DFT results

ordered Mg₀.₇₅Cd₀.₂₅Te (space group P4̄3m), point defect Mo_Mg, an ordered alloy by r²SCAN+rVV10 => distance between Mo and its nearest neighbor Te in the +2 charge state 2.67 Å, Mo off-site displacement, q = +2 0.02 Å, distance between Mo and its nearest neighbor Te in the +1 charge state 2.74 Å, Mo off-site displacement, q = +1 0.11 Å, distance between Mo and its nearest neighbor Te in the -1 charge state 2.85 Å, Mo off-site displacement, q = -1 0.01 Å